[vdW-DF-C09] HfZr2Zn3 (space group P4/mmm), (110) surface, 11.6 Å film (remark: doubtful: it includes the strain energy of another functional's geometry): surface formation energy = 2.29 J m-2
[DFT (PBEsol)] trigonal Ga3Au4Sb3 (space group P3m1, No. 156), indium at the gold position (site 3 of 4), substitution level 1/12: ΔE_sub = 0.84 eV
[r2SCAN+SOC] Ta3Ti2C5 (space group R-3m), neutral C vacancy (next to 3 Ta and 3 Ti), 40-atom cell, from the pure elements (remark: doubtful: it includes the strain energy of another functional's geometry): defect formation energy = 1.03 eV
[r2SCAN meta-GGA] trigonal Sn2PbSe2Te (space group P3m1, No. 156), antimony at the tin position (next to 3 Se and 3 Te), substitution level 1/8: unit-cell edge length a = 4.389 angstrom, atomic volume change ΔΩ/Ω0 = -0.025 %
[r2SCAN meta-GGA] monoclinic HgAu3LiHf (space group Cm, No. 8) (remark: doubtful: the cell and its end members may not have kept one structure): alloy formation enthalpy from the C2/m parent compounds HfAu4Hg and HfLi4Hg = -149.3 meV atom⁻¹
[r2SCAN+SOC] WTiSn2S8 (space group C2/m), neutral Sn vacancy, 24-atom cell, from the pure elements (remark: doubtful: it includes the strain energy of another functional's geometry): defect formation energy = 3.31 eV
[DD-PBE0] monoclinic AlGaBN3 (space group Cc, No. 9), neutral boron antisite on the aluminum site, 36-atom simulation cell: calculated width of the largest electronic gap close to EF = 5.469 eV, calculated energy of the lowest unoccupied state relative to the highest occupied state = 5.469 eV
[DFT-LDA] MgAgCl3 (space group P21/m) (remark: doubtful: it includes the strain energy of another functional's geometry): heat of formation = -1.42 eV/atom